{"compound": "Ga₂AlBP₄", "space_group": "R3m", "system": "-0.75% (112̄0) biaxial strain", "method": "PBEsol", "softest optical mode frequency at q = 0 (negative if unstable) [cm⁻¹]": 67.27}
{"compound": "ScAgSn intermetallic", "space_group": "P6₃mc", "method": "r2SCAN+SOC", "average DOS within approximately ±0.2 eV of the Fermi level [states/eV per atom]": 0.201}
{"compound": "Zn₃Sc₂O₆ (zinc scandium oxide)", "space_group": "R3m", "method": "RS-DDH", "calculated band gap [eV]": 4.41}
{"compound": "La₂InSn intermetallic", "space_group": "P4/mmm", "method": "PBEsol", "average DOS within approximately ±0.2 eV of the Fermi level [states/eV per atom]": 0.775, "Fermi-surface average of vF [10⁵ m/s]": 3.358, "shear modulus (VRH average) [GPa]": 28.98, "Hill-averaged Young's modulus [GPa]": 73.94, "elastic stiffness coefficient c11 [GPa]": 85.77, "elastic stiffness coefficient c12 [GPa]": 54.58}